Calculated properties

PBEsol on r²SCAN+rVV10 geometries gives perovskite (CaTiO3)_8 containing 1 Ca-site Y and 1 Ti-site Al (P1, one SQS, σ_ij = 0, pseudocubic frame with a ≤ b ≤ c) (remark: not checked against measurements) an average BEC of O along a of -2.97 e, an average Z*_bb(O) of -2.99 e and a mean Born effective charge Z*_cc of O of -2.93 e.
PBEsol on r²SCAN+rVV10 geometries predicts that the perovskite phase of CaZrO3 (P21/m film in (001) orientation, strained -1% along both in-plane directions, a ≤ b in the pseudocubic basis) (remark: not checked against measurements) has an average BEC of O along a of -2.77 e, an average Z*_bb(O) of -2.69 e and a mean Born effective charge Z*_cc of O of -2.75 e.
PBEsol on r²SCAN+rVV10 geometries gives a coherent, periodic multilayer of rock-salt-type MgO and BeO with layers parallel to (110) (3 and 1 cation planes in turn, stress-free, space group Pm, pseudocubic axes a ≤ b) (remark: not checked against measurements) an average BEC of O along a of -1.94 e, an average Z*_bb(O) of -1.94 e and a mean Born effective charge Z*_cc of O of -1.92 e.
PBEsol on r²SCAN+rVV10 geometries predicts that TiO2 in the anatase structure with 1 interstitial Mg accompanying 1 Mg-for-Ti substitution per 16 formula units (energetically preferred among the configurations studied, free of stress, space group No. 25 (Pmm2), a ≤ b (ideal anatase host axes)) (remark: not checked against measurements) has an average BEC of O along a of -3.14 e, an average Z*_bb(O) of -3.06 e and a mean Born effective charge Z*_cc of O of -2.74 e.
PBEsol on r²SCAN+rVV10 geometries gives perovskite SrTiO3 with 1 V_Ti + 2 V_O per 8 f.u. (most favorable arrangement found, cell and ions relaxed, space group P1, referred to pseudo-cubic axes a ≤ b ≤ c) (remark: not checked against measurements) an average BEC of O along a of -2.86 e, an average Z*_bb(O) of -2.85 e and a mean Born effective charge Z*_cc of O of -2.81 e.
PBEsol on r²SCAN+rVV10 geometries predicts that perovskite SrTiO3 with 1 Sc for Ti and 1 Ta for Ti in 4 formula units (lowest arrangement found, stress-free, space group P1, pseudocubic axes a ≤ b ≤ c) (remark: not checked against measurements; its symmetry isn't settled) has an average BEC of O along a of -2.92 e, an average Z*_bb(O) of -2.92 e and a mean Born effective charge Z*_cc of O of -3.01 e.
PBEsol on r²SCAN+rVV10 geometries gives TiO2 in the rutile structure with Sr on 1 of the Ti sites and 1 O site left vacant in 16 formula units (most stable ordering identified (Cm), optimized at zero stress, undistorted rutile axes labeled so that a ≤ b) (remark: not checked against measurements; the rutile cell is partly reconstructed; the rutile cell can't hold a distortion that may lower it) an average BEC of O along a of -2.81 e, an average Z*_bb(O) of -2.81 e and a mean Born effective charge Z*_cc of O of -3.44 e.
PBEsol on r²SCAN+rVV10 geometries predicts that (W + N)-doped rutile TiO2 (8-f.u. cell, 1 Ti replaced with W, 2 O replaced with N) (most stable ordering identified (Cm), optimized at zero stress, undistorted rutile axes labeled so that a ≤ b) (remark: not checked against measurements) has an average BEC of O along a of -3.10 e, an average Z*_bb(O) of -3.10 e, a mean Born effective charge Z*_cc of O of -3.78 e, an average BEC of N along a of -3.70 e, an average Z*_bb(N) of -3.70 e and a mean Born effective charge Z*_cc of N of -3.48 e.
PBEsol on r²SCAN+rVV10 geometries gives Ge-doped anatase TiO2 (2 Ge replacing Ti per 8 f.u.) (one quasirandom arrangement, vanishing stress tensor, sp. gr. C2/m, ideal anatase crystal axes labeled so that a ≤ b) (remark: not checked against measurements) an average BEC of O along a of -2.87 e, an average Z*_bb(O) of -2.90 e and a mean Born effective charge Z*_cc of O of -2.62 e.
PBEsol on r²SCAN+rVV10 geometries predicts that perovskite SrHfO3 ((110) film at 0% biaxial strain, space group P-1, pseudocubic axes a ≤ b) (remark: not checked against measurements) has an average BEC of O along a of -2.73 e, an average Z*_bb(O) of -2.75 e and a mean Born effective charge Z*_cc of O of -2.75 e.
PBEsol on r²SCAN+rVV10 geometries predicts that rutile TiO2 with 1 Ba for Ti and 2 interstitial H in 8 formula units (lowest arrangement found, stress-free, space group Cm, the ideal rutile cell's axes a ≤ b) (remark: not checked against measurements; the rutile cell is partly reconstructed) has an average BEC of O along a of -2.49 e, an average Z*_bb(O) of -2.65 e, a mean Born effective charge Z*_cc of O of -2.84 e, an average BEC of H along a of 0.54 e, an average Z*_bb(H) of 0.42 e and a mean Born effective charge Z*_cc of H of 0.31 e.
PBEsol on r²SCAN+rVV10 geometries gives perovskite SrTiO3 with 1 Mg for Ti and 2 Ta for Ti in 8 formula units (lowest arrangement found, stress-free, space group P1, pseudocubic axes a ≤ b ≤ c) (remark: not checked against measurements; its symmetry isn't settled) an average BEC of O along a of -2.97 e, an average Z*_bb(O) of -2.97 e and a mean Born effective charge Z*_cc of O of -2.94 e.
PBEsol on r²SCAN+rVV10 geometries predicts that Ruddlesden-Popper Ba2ZrO4 ((001) film at +2% biaxial strain, space group P42/ncm, the ideal Ruddlesden-Popper cell's axes a ≤ b) (remark: not checked against measurements) has an average BEC of O along a of -2.70 e, an average Z*_bb(O) of -2.70 e and a mean Born effective charge Z*_cc of O of -2.85 e.
PBEsol on r²SCAN+rVV10 geometries predicts that anatase TiO2 with 1 Ba for Ti and 1 O vacancy in 16 formula units (lowest arrangement found, stress-free, space group P1, the ideal anatase cell's axes a ≤ b) (remark: not checked against measurements; the anatase cell is partly reconstructed) has an average BEC of O along a of -3.16 e, an average Z*_bb(O) of -2.98 e and a mean Born effective charge Z*_cc of O of -2.74 e.
PBEsol on r²SCAN+rVV10 geometries predicts that Zr-doped anatase TiO2 (1 Zr replacing Ti per 8 f.u.) ((101) film at -2% biaxial strain, space group Cm, the ideal anatase cell's axes) (remark: not checked against measurements) has an average BEC of O along a of -3.07 e, an average Z*_bb(O) of -3.29 e and a mean Born effective charge Z*_cc of O of -2.76 e.
PBEsol on r²SCAN+rVV10 geometries gives a (001) superlattice of rutile TiO2 and SiO2 (2 and 1 cation planes in turn, stress-free, space group P21/c, the ideal rutile cell's axes a ≤ b) (remark: not checked against measurements) an average BEC of O along a of -2.68 e, an average Z*_bb(O) of -2.69 e and a mean Born effective charge Z*_cc of O of -3.13 e.
PBEsol on r²SCAN+rVV10 geometries predicts that a (110)-oriented TiO2/SnO2 superlattice in the rutile structure (alternating 2 and 2 cation layers, zero stress, space group P-1, ideal rutile axes with a ≤ b) (remark: not checked against measurements) has an average BEC of O along a of -2.39 e, an average Z*_bb(O) of -2.36 e and a mean Born effective charge Z*_cc of O of -2.87 e.
PBEsol on r²SCAN+rVV10 geometries predicts that perovskite PbTiO3 ((001) film at -2% biaxial strain, space group P4mm, pseudocubic axes a ≤ b) (remark: not checked against measurements) has an average BEC of O along a of -3.30 e, an average Z*_bb(O) of -3.30 e and a mean Born effective charge Z*_cc of O of -2.93 e.
PBEsol on r²SCAN+rVV10 geometries gives Dy-doped anatase TiO2 with 2 Dy substituting for Ti and 1 oxygen vacancy per 12 formula units (relaxed to zero stress, lowest-energy configuration sampled, SG P1, axes as in ideal anatase, a ≤ b) (remark: not checked against measurements; the anatase cell is partly reconstructed) an average BEC of O along a of -2.80 e, an average Z*_bb(O) of -2.62 e and a mean Born effective charge Z*_cc of O of -2.79 e.
PBEsol on r²SCAN+rVV10 geometries predicts that La-doped anatase TiO2 with 2 La substituting for Ti and 1 oxygen vacancy per 12 formula units (relaxed to zero stress, lowest-energy configuration sampled, SG P1, axes as in ideal anatase, a ≤ b) (remark: not checked against measurements; the anatase cell is partly reconstructed) has an average BEC of O along a of -2.73 e, an average Z*_bb(O) of -2.80 e and a mean Born effective charge Z*_cc of O of -2.56 e.
PBEsol on r²SCAN+rVV10 geometries predicts that perovskite SrTiO3 with 1 Y and 1 Ta both substituting for Ti per 8 formula units (most favorable arrangement found, cell and ions relaxed, space group P1, referred to pseudo-cubic axes a ≤ b ≤ c) (remark: not checked against measurements) has an average BEC of O along a of -2.94 e, an average Z*_bb(O) of -2.94 e and a mean Born effective charge Z*_cc of O of -2.78 e.
PBEsol on r²SCAN+rVV10 geometries predicts that the 16-formula-unit anatase TiO2 cell containing 1 Sc_Ti and 1 F_O (energetically preferred among the configurations studied, free of stress, space group No. 25 (Pmm2), a ≤ b (ideal anatase host axes)) (remark: not checked against measurements) has an average BEC of O along a of -3.08 e, an average Z*_bb(O) of -3.28 e, a mean Born effective charge Z*_cc of O of -2.82 e, an average BEC of F along a of -3.12 e, an average Z*_bb(F) of -0.81 e and a mean Born effective charge Z*_cc of F of -1.25 e.
PBEsol on r²SCAN+rVV10 geometries gives rock-salt MgO with 1 Be for Mg in 16 formula units ((001) film at -1% biaxial strain, space group Cm, pseudocubic axes a ≤ b) (remark: not checked against measurements) an average BEC of O along a of -1.96 e, an average Z*_bb(O) of -1.96 e and a mean Born effective charge Z*_cc of O of -1.97 e.
PBEsol on r²SCAN+rVV10 geometries predicts that Sr3Ti2O7 (Ruddlesden-Popper) (stress-free I4/mmm crystal, undistorted RP cell directions, a no longer than b) (remark: not checked against measurements) has an average BEC of O along a of -3.07 e, an average Z*_bb(O) of -3.07 e and a mean Born effective charge Z*_cc of O of -2.82 e.
PBEsol on r²SCAN+rVV10 geometries predicts that the perovskite phase of NaTaO3 (orthorhombic Pnma film, (001) epitaxy, isotropic in-plane strain -2%, pseudocubic axes b ≥ a) (remark: not checked against measurements) has an average BEC of O along a of -3.10 e, an average Z*_bb(O) of -3.10 e and a mean Born effective charge Z*_cc of O of -3.11 e.
PBEsol on r²SCAN+rVV10 geometries predicts that anatase TiO2 with 2 Y for Ti and 1 O vacancy in 8 formula units (lowest arrangement found, stress-free, space group P1, the ideal anatase cell's axes a ≤ b) (remark: not checked against measurements; the anatase cell is probably only metastable; the anatase cell is partly reconstructed) has an average BEC of O along a of -2.61 e, an average Z*_bb(O) of -2.47 e and a mean Born effective charge Z*_cc of O of -2.62 e.
PBEsol on r²SCAN+rVV10 geometries predicts that the perovskite phase of SrTiO3 ((110) film at +2% biaxial strain, space group Cc, pseudocubic axes a ≤ b) (remark: not checked against measurements) has an average BEC of O along a of -3.11 e, an average Z*_bb(O) of -3.11 e and a mean Born effective charge Z*_cc of O of -2.96 e.
PBEsol on r²SCAN+rVV10 geometries predicts that rutile TiO2 with 1 Ti replaced by La and 1 interstitial lithium in a supercell of 8 formula units (space group P1, lowest-energy configuration sampled, fully relaxed at zero pressure, a ≤ b in the parent rutile frame) (remark: not checked against measurements; the rutile cell is partly reconstructed) has an average BEC of O along a of -2.41 e, an average Z*_bb(O) of -2.52 e, a mean Born effective charge Z*_cc of O of -3.16 e, an average BEC of Li along a of 1.04 e, an average Z*_bb(Li) of 1.34 e and a mean Born effective charge Z*_cc of Li of 0.84 e.
PBEsol on r²SCAN+rVV10 geometries predicts that anatase TiO2 with 2 Sc for Ti and 1 O vacancy in 12 formula units (lowest arrangement found, stress-free, space group P1, the ideal anatase cell's axes a ≤ b) (remark: not checked against measurements) has an average BEC of O along a of -3.06 e, an average Z*_bb(O) of -2.71 e and a mean Born effective charge Z*_cc of O of -2.70 e.
PBEsol on r²SCAN+rVV10 geometries gives Er-doped anatase TiO2 with 2 Er substituting for Ti and 1 oxygen vacancy per 8 formula units (relaxed to zero stress, lowest-energy configuration sampled, SG P1, axes as in ideal anatase, a ≤ b) (remark: not checked against measurements; the anatase cell is probably only metastable; the anatase cell is partly reconstructed) an average BEC of O along a of -2.60 e, an average Z*_bb(O) of -2.47 e and a mean Born effective charge Z*_cc of O of -2.61 e.
PBEsol on r²SCAN+rVV10 geometries predicts that MgO in the rock-salt structure with Be occupying 1 of the 16 Mg sites in the cell ((111) film clamped to the lattice of TiN, space group Cm, pseudocubic axes a ≤ b ≤ c) (remark: not checked against measurements) has an average BEC of O along a of -1.97 e, an average Z*_bb(O) of -1.97 e and a mean Born effective charge Z*_cc of O of -1.97 e.
PBEsol on r²SCAN+rVV10 geometries gives rutile TiO2 with 2 Al for Ti and 1 O vacancy in 8 formula units (lowest arrangement found, (101) film at +2% biaxial strain, space group P1, the ideal rutile cell's axes) (remark: not checked against measurements) an average BEC of O along a of -2.45 e, an average Z*_bb(O) of -2.47 e and a mean Born effective charge Z*_cc of O of -3.01 e.